Calculated properties

Task: estimate the HSE06 result for fluorine incorporated in place of oxygen in a low-density amorphous InGaZnO4 network (mass density 5.53 g/cm³) (remark: a learned potential made the glass; not checked against measurements; some of the neutral vacancies are shallow in r2SCAN, and may ionise in a larger cell).
Answer: standard deviation over sites of the Fermi level, counted upwards from the conduction band minimum, at which the ion takes two electrons and parts into a neutral O vacancy and a distant ion (charge +1) 0.19 eV

Task: estimate the HISS result for substitutional Cl on the O site in amorphous In-Zn-O (In:Zn = 1:5) (remark: a learned potential made the glass; not checked against measurements; the sites that gave a value needn't be typical; some of the neutral vacancies are shallow in r2SCAN, and may ionise in a larger cell).
Answer: standard deviation over sites of the Fermi level, counted upwards from the conduction band minimum, at which the ion takes two electrons and parts into a neutral O vacancy and a distant ion (charge +1) 0.40 eV

Task: estimate the r²SCAN result for substitutional F on the O site in amorphous Ga-Zn-O (Ga:Zn = 1:2) (remark: a learned potential made the glass; not checked against measurements).
Answer: standard deviation over sites of the Fermi level, counted upwards from the conduction band minimum, at which the ion takes two electrons and parts into a neutral O vacancy and a distant ion (charge +1) 0.23 eV

Q: What does HSE06 (relaxed in HSE06) give for F_O in amorphous In-Ga-Zn-O (In:Ga:Zn = 2:3:1) (remark: a learned potential made the glass; not checked against measurements; some of the neutral vacancies are shallow in r2SCAN, and may ionise in a larger cell)?
A: The standard deviation over sites of the Fermi level, counted upwards from the conduction band minimum, at which the ion takes two electrons and parts into a neutral O vacancy and a distant ion (charge +1) is 0.28 eV.